DFT results

Formula  Symmetry  Case  Functional  Remark  Result
rhombohedral BaTiO3  -  substitutional Mn impurity at the Ti site  HSE06  this method missed its lab check on levels  emission width at 300 K (hole capture at charge -2) 0.73 eV
MgAl2O4 spinel  Fd-3m  Be on Mg's site  HSE06  a charge may not be stable  emission width at 300 K (electron capture at charge +1) 0.88 eV
ordered Mg0.5Zn0.5Se  P-4m2  substitutional Ir impurity at the Mg site, alloy with ordered site occupancies  HSE06  -  emission width at 300 K (electron capture at charge +1) 0.36 eV